Calculated properties

RuAl (Pm-3m), cleavage through a sheet of Si on Ru sites in the (110) plane, 1.99 Si per nm² or 1 per 4 primitive cells of the plane, neutral cell, cut between atomic planes 2.11 Å apart, with Ru and Al outermost on both sides by RPBE on rescaled r²SCAN geometries (remark: not checked against measurements; may be of another magnetic state) → relaxed ΔW_sep per Si atom (bulk-to-surface E_seg, negative if embrittling) -1.31 eV, relative change in relaxed W_sep vs. the pure crystal -9.9 %, relaxed work of separation W_sep (both surfaces combined) 3.71 J m⁻²
a-In-Zn-O (cation ratio In:Zn = 1:2), Zn atom (with a share of the trapped electrons; neighbours O at 1.99, 2.00 and 2.44 Å; nearest metal Zn at 2.41 Å; 1.46 Å from the defect) at an O vacancy with one H 2.9 Å away (charge -1; as H on metal; the missing O was bonded to 1 In and 3 Zn; the metals nearest to the vacant site are Zn at 1.5 Å, Zn at 1.6 Å, Zn at 1.9 Å, In at 2.7 Å and In at 2.9 Å) by LAK on r²SCAN geometries (remark: such values missed their lab check; a learned potential made the glass; metals trap two of the electrons, and in HSE06 such forms are almost never as stable as charge +1) → ⁶⁷Zn NQCC (C_Q) 31.7 MHz, η_Q 0.70
decomposition of surface-bound CH3CH(CH3)OH to surface-bound CH3CH(CH3)O and H on Ru(0001) with 2.9 coadsorbed PF3 per nm², 1.02 nm² cell by rev-vdW-DF2 → TS O···H distance (bond cleavage) 1.44 Å, rigid-slab imaginary frequency at the first-order saddle point, given as a positive number 1142 cm-1, net Bader charge of the adsorbate at the transition state -0.27 e, ZPVE correction to the forward barrier height -0.25 eV
AlN(0001) slab with three F adatoms per four first-layer Al atoms, surface Al atom (bonded to 3 N; 1.8 Å below the adsorbate-free surface's top heavy atom) beside intact adsorbed EtSH, coverage 1.00 per nm² by HSE06 ΔSCF on r²SCAN+rVV10 geometries (remark: its lab check passed, but had no case like this; the slab has an unscreened polarization field; the slab's own field lowers the top's lines by roughly 0.55 eV against the substrate's; its calibration, in a metal, may not carry over; a bond of the surface opens) → Al 2p3/2 BE (vs. E_vac of the adsorbate-free surface, one-point calibration to experiment) 80.84 eV
Sn on Ru's site in amorphous Ru50Zr50, mean over sites by RPBE on r²SCAN geometries (remark: the same calculation in r2SCAN missed its lab check; a learned potential made the glass; some hops differ from the host atom's; sites were chosen for an easy hop of the host's atom) → difference in vacancy-mediated diffusion activation energy from Ru self-diffusion, taken as barrier difference less vacancy binding energy -0.23 eV
amorphous multicomponent oxide with In, Ga and Zn cations in a mole ratio of 1:1:2, Zn atom (bonded to 4 O; 3.66 Å from the defect) at interstitial H (charge -1; as H on metal; nearest metals Zn at 1.6 Å, Ga at 1.7 Å, Ga at 3.5 Å, In at 3.5 Å and In at 3.6 Å) by LAK on r²SCAN geometries (remark: such values missed their lab check; a learned potential made the glass; usually not the lowest form at this charge) → ⁶⁷Zn NQCC (C_Q) 37.7 MHz
gas-phase protolysis TaHCp2(OH)2 + H2O → TaCp2(OH)3 + H2 by ωB97M-V//ωB97X-D3(BJ) → Eckart transmission coefficient for the highest-energy transition state at 100 °C 2.4, Eckart transmission coefficient for the highest-energy transition state at 200 °C 1.7, Eckart transmission coefficient for the highest-energy transition state at 300 °C 1.4, Eckart transmission coefficient for the highest-energy transition state at 400 °C 1.3
Al on Se's site in free-standing monolayer InSe by dielectric-dependent range-separated hybrid r²SCAN (remark: such values missed their lab check) → ε(0/−1) − E_v 2.02 eV, E_c − ε(0/−1) 1.16 eV, CTL (0/-1) w.r.t. vacuum -4.93 eV